Simulation summary

[RPBE] zinc-blende InP in F-43m, -0.75% uniaxial strain along [110]: conduction-band effective mass = 0.05 m_0; vs experimental value: unstrained InP (F-43m): electron mass = 0.077 m_e (conductivity)